First-principles data

formula, space group, method, result
monoclinic C10H10CdCl4N2, "C2/c, no. 15", r2SCAN+rVV10, density of states effective mass for electrons 11 mₑ; NC (300 K) 9.1e+20 cm⁻³; energy separation between the two lowest conduction bands 0.00 eV; hole effective mass mp* 17 mₑ; hole DOS mass mdh 13 mₑ; effective density of states in the valence band at 300 K 1.1e+21 cm⁻³
monoclinic TlMgTiBr6, "Cc, no. 9", r2SCAN+U+rVV10, density of states effective mass for electrons 3.5 mₑ; NC (300 K) 1.7e+20 cm⁻³; energy distance to the next-lowest conduction band with the same spin orientation 0.00 eV; energy distance to the bottom of the conduction band of opposite spin 0.64 eV; hole effective mass mp* 9.1 mₑ; hole DOS mass mdh 5.9 mₑ
Cd2CoBr6, P-31m, r2SCAN+U+rVV10, density of states effective mass for electrons 2.7 mₑ; NC (300 K) 1.1e+20 cm⁻³; energy distance to the next-lowest conduction band with the same spin orientation 0.66 eV; hole effective mass mp* 4.4 mₑ; hole DOS mass mdh 13 mₑ; effective density of states in the valence band at 300 K 1.2e+21 cm⁻³
cubic NaBa2CuH6, "Fm-3m, no. 225", r2SCAN, density of states effective mass for electrons 1.1 mₑ; NC (300 K) 2.9e+19 cm⁻³; energy separation between the two lowest conduction bands 0.07 eV; hole effective mass mp* 0.44 mₑ; hole DOS mass mdh 0.86 mₑ; effective density of states in the valence band at 300 K 2e+19 cm⁻³
monoclinic Li2Mn(CO3)(SO4), "P2_1/m, no. 11", r2SCAN+U, density of states effective mass for electrons 0.73 mₑ; NC (300 K) 1.6e+19 cm⁻³; energy distance to the next-lowest conduction band with the same spin orientation 0.31 eV; hole effective mass mp* 43 mₑ; hole DOS mass mdh 17 mₑ; effective density of states in the valence band at 300 K 1.8e+21 cm⁻³
trigonal Tl2PdPt3S6, "P-3m1, no. 164", r2SCAN, density of states effective mass for electrons 1.3 mₑ; NC (300 K) 3.7e+19 cm⁻³; energy separation between the two lowest conduction bands 0.42 eV; hole effective mass mp* 0.44 mₑ; hole DOS mass mdh 1.7 mₑ; effective density of states in the valence band at 300 K 5.5e+19 cm⁻³
monoclinic Ba2Cu2PuSe5, "C2/m, no. 12", r2SCAN+rVV10, density of states effective mass for electrons 14 mₑ; NC (300 K) 1.3e+21 cm⁻³; energy distance to the next-lowest conduction band with the same spin orientation 0.00 eV; hole effective mass mp* 1.1 mₑ; hole DOS mass mdh 1.5 mₑ; effective density of states in the valence band at 300 K 4.7e+19 cm⁻³
triclinic FeH2C8O8F12, "P-1, no. 2", r2SCAN+U+rVV10, density of states effective mass for electrons 15 mₑ; NC (300 K) 1.4e+21 cm⁻³; energy distance to the next-lowest conduction band with the same spin orientation 0.00 eV; energy distance to the bottom of the conduction band of opposite spin 0.01 eV; hole DOS mass mdh 11 mₑ; effective density of states in the valence band at 300 K 9.3e+20 cm⁻³
Rb3MgMn2F9, P-3m1, r2SCAN+U, density of states effective mass for electrons 0.49 mₑ; NC (300 K) 8.7e+18 cm⁻³; energy distance to the next-lowest conduction band with the same spin orientation 0.85 eV; hole effective mass mp* 29 mₑ; hole DOS mass mdh 37 mₑ; effective density of states in the valence band at 300 K 5.7e+21 cm⁻³
hexagonal tripotassium antimonide, -, r2SCAN+rVV10, density of states effective mass for electrons 0.18 mₑ; NC (300 K) 1.8e+18 cm⁻³; energy separation between the two lowest conduction bands 1.94 eV; hole effective mass mp* 4.2 mₑ; hole DOS mass mdh 25 mₑ; effective density of states in the valence band at 300 K 3.1e+21 cm⁻³
clinopyroxene CaFeGe2O6, -, r2SCAN+U, density of states effective mass for electrons 0.41 mₑ; NC (300 K) 6.5e+18 cm⁻³; energy distance to the next-lowest conduction band with the same spin orientation 1.43 eV; hole effective mass mp* 26 mₑ; hole DOS mass mdh 13 mₑ; effective density of states in the valence band at 300 K 1.2e+21 cm⁻³
cubic NaCu6InO8, "Pm-3, no. 200", r2SCAN, density of states effective mass for electrons 2.9 mₑ; NC (300 K) 1.2e+20 cm⁻³; energy distance to the next-lowest conduction band with the same spin orientation 0.01 eV; hole effective mass mp* 2.4 mₑ; hole DOS mass mdh 3.4 mₑ; effective density of states in the valence band at 300 K 1.5e+20 cm⁻³